First-principles data

r2SCAN predicts that LaCeMn2Sb2O2 (P4mm) has a La 5d orbital occupancy per atom of 1.4, an occupied La 5d band centre relative to the VBM of -4.59 eV, a La 4f orbital occupancy per atom of 0.2, an occupied La 4f band centre relative to the VBM of -3.71 eV, a Ce 5d orbital occupancy per atom of 1.4 and an occupied Ce 5d band centre relative to the VBM of -4.60 eV.

r2SCAN gives CeNiSb2 (P2_1/m) a Ce 5d orbital occupancy per atom of 2.3, a Ce 5d-band center vs. E_F (occupied states) of -2.69 eV, a Ce 4f orbital occupancy per atom of 1.2, a Ce 4f-band center vs. E_F (occupied states) of -0.42 eV, a Ni 3d orbital occupancy per atom of 9.0 and a Ni 3d-band center vs. E_F (occupied states) of -1.78 eV.

r2SCAN predicts that PdPtGe2 (Pmc21) has a Pd 4d orbital occupancy per atom of 9.2, a Pd 4d-band center vs. E_F (occupied states) of -4.08 eV, a Pt 5d orbital occupancy per atom of 9.0, a Pt 5d-band center vs. E_F (occupied states) of -4.28 eV, a Ge 4s orbital occupancy per atom of 1.5 and a Ge 4s-band center vs. E_F (occupied states) of -9.20 eV.

r2SCAN predicts that Sc3PtAl3Ge2 (P-62m) has a Sc 3d orbital occupancy per atom of 1.9, a Sc 3d-band center vs. E_F (occupied states) of -2.47 eV, a Pt 5d orbital occupancy per atom of 9.0, a Pt 5d-band center vs. E_F (occupied states) of -4.89 eV, an Al 3p orbital occupancy per atom of 2.3 and an Al 3p-band center vs. E_F (occupied states) of -4.34 eV.

r2SCAN predicts that Rh4PtZn2Sn (P4/mmm) has a Rh 4d orbital occupancy per atom of 8.5, a Rh 4d-band center vs. E_F (occupied states) of -2.49 eV, a Pt 5d orbital occupancy per atom of 8.9, a Pt 5d-band center vs. E_F (occupied states) of -3.43 eV, a Zn 3d orbital occupancy per atom of 10 and a Zn 3d-band center vs. E_F (occupied states) of -7.24 eV.

r²SCAN+rVV10 predicts that HfBi4 (P4/mcc) has a Hf 5d orbital occupancy per atom of 3.3, a Hf 5d-band center vs. E_F (occupied states) of -1.74 eV, a Bi 6s orbital occupancy per atom of 1.9, a Bi 6s-band center vs. E_F (occupied states) of -10.70 eV, a Bi 6p orbital occupancy per atom of 3.1 and a Bi 6p-band center vs. E_F (occupied states) of -2.44 eV.

r²SCAN+rVV10 gives C8H12Cd2O11 (P-1) a Cd 4d orbital occupancy per atom of 10, an occupied Cd 4d band centre relative to the VBM of -5.94 eV, a H 1s orbital occupancy per atom of 0.5, an occupied H 1s band centre relative to the VBM of -5.64 eV, a C 2p orbital occupancy per atom of 2.4 and an occupied C 2p band centre relative to the VBM of -5.02 eV.

r2SCAN gives K2VO2F3 (Pnma) a F 2p orbital occupancy per atom of 5.7 and an occupied F 2p band centre relative to the VBM of -3.06 eV.

r2SCAN predicts that La2MnPt4Ga3 (P-4m2) has a La 5d orbital occupancy per atom of 2.1, a La 5d-band center vs. E_F (occupied states) of -2.83 eV, a La 4f orbital occupancy per atom of 0.2, a La 4f-band center vs. E_F (occupied states) of -2.21 eV, a Mn 3d orbital occupancy per atom of 5.5 and a Mn 3d-band center vs. E_F (occupied states) of -3.36 eV.

r²SCAN+rVV10 predicts that CoHfTe2 (Cmce) has a Co 3d orbital occupancy per atom of 7.9, a Co 3d-band center vs. E_F (occupied states) of -2.05 eV, a Hf 5d orbital occupancy per atom of 3.2, a Hf 5d-band center vs. E_F (occupied states) of -2.95 eV, a Te 5s orbital occupancy per atom of 1.8 and a Te 5s-band center vs. E_F (occupied states) of -11.73 eV.

r²SCAN+rVV10 gives C10H8N6O7 (P-1) a C 2p orbital occupancy per atom of 2.4, an occupied C 2p band centre relative to the VBM of -5.37 eV, a H 1s orbital occupancy per atom of 0.6, an occupied H 1s band centre relative to the VBM of -6.66 eV, an O 2p orbital occupancy per atom of 4.4 and an occupied O 2p band centre relative to the VBM of -3.53 eV.

r2SCAN predicts that Ag3BiF8 (P2) has a F 2p orbital occupancy per atom of 5.6 and a F 2p-band center vs. E_F (occupied states) of -3.74 eV.

r2SCAN predicts that CeCo2Ge2 (I4/mmm) has a Ge 4s orbital occupancy per atom of 1.4, a Ge 4s-band center vs. E_F (occupied states) of -9.08 eV, a Ge 4p orbital occupancy per atom of 3.0 and a Ge 4p-band center vs. E_F (occupied states) of -3.19 eV.

r²SCAN+U predicts that AlCrTiO6 (P42nm) has an Al 3p orbital occupancy per atom of 0.6, an Al 3p-band center vs. E_F (occupied states) of -4.81 eV, a Cr 3d orbital occupancy per atom of 3.9, a Cr 3d-band center vs. E_F (occupied states) of -4.07 eV, a Ti 3d orbital occupancy per atom of 1.8 and a Ti 3d-band center vs. E_F (occupied states) of -3.98 eV.

r2SCAN predicts that Y6MnSn2 (P-62m) has a Sn 5p orbital occupancy per atom of 3.3 and a Sn 5p-band center vs. E_F (occupied states) of -1.85 eV.

r2SCAN predicts that SrPt2InSn (P4/nmm) has a Pt 5d orbital occupancy per atom of 9.2, a Pt 5d-band center vs. E_F (occupied states) of -3.26 eV, an In 5s orbital occupancy per atom of 1.3, an In 5s-band center vs. E_F (occupied states) of -5.73 eV, an In 5p orbital occupancy per atom of 2.2 and an In 5p-band center vs. E_F (occupied states) of -3.12 eV.